Computed values

When HgZn3S3Se (P3m1) (+3% uniaxial strain along [1-100], other dimensions held) is calculated with DFT-PBEsol, the average electron effective mass is 0.10 m₀.
When Ba2RuNbO6 (P4/mmm, No. 123) (under 1.5 GPa) is calculated with revPBE, the density of states N(E) averaged over approximately EF ± 0.2 eV is 0.287 states/eV per atom and the max. atomic spin moment ms is 0.000 μ_B.
We ran PET-OMAD-S+D3(BJ) (machine-learned potential) on NaLiSe (F-43m, No. 216) (biaxial ε∥ = -2.25%, (001) plane) and found that its E_strain is 4.243 meV/atom and its mean biaxial stress (tension positive) is -1.475 GPa.
When WMoS4 (P-6m2, No. 187) (biaxial ε∥ = +1%, (0001) plane) is calculated with PBE+D3(BJ) (remark: without LO-TO splitting), the top zone-centre optical mode is 463 cm-1.
When Mo4S7Se (Pm) (+2.25% uniaxial strain along [010], other dimensions held) is calculated with PBE+D3(BJ), the E_strain is 5.565 meV/atom and the σ (uniaxial, tension positive) is 4.638 GPa.
We ran DFT-PBEsol on LiNaCo2O4 (C2/m, No. 12) and found that its mean Na-site bond distance (CN = 6) is 2.239 Å.
When MgCdIn4O8 (F-43m, No. 216) is calculated with PBEsol+D3 (remark: doubtful), the directionally averaged hole effective mass (harmonic mean) is 7.569 m₀.
We ran DFT-r2SCAN on InGaTe3 (R32, No. 155) and found that its calculated density is 6.207 g/cm^3, its average nearest-neighbor distance is 2.855 Å, its lattice parameter a is 7.303 Å, its c lattice constant is 19.72 Å and its mean Te-site bond distance (CN = 4) is 2.922 Å.
When Pt2GeSi (P21/m, No. 11) is calculated with DFT-PBEsol, the shortest Si–X distance (X in the first shell) is 2.411 Å and the longest Si–neighbour distance in the first coordination sphere is 2.938 Å.
When In5PSb4 (R3m, No. 160) is calculated with DFT-PBE, the atomic volume is 34 Å³/atom.
We ran rev-vdW-DF2 on Hf2ZrTiS2Se6 (Cm, No. 8) (biaxial ε∥ = -1.5%, (100) plane) and found that its density of states N(E) averaged over approximately EF ± 0.4 eV is 0.187 states/eV per atom, its E_strain is 4.816 meV/atom and its mean biaxial stress (tension positive) is -2.193 GPa.
We ran DFT-PBEsol on Co2Cu3 (R-3m, No. 166) (biaxial ε∥ = +3%, (0001) plane) and found that its calculated band gap Eg is 0.0 eV.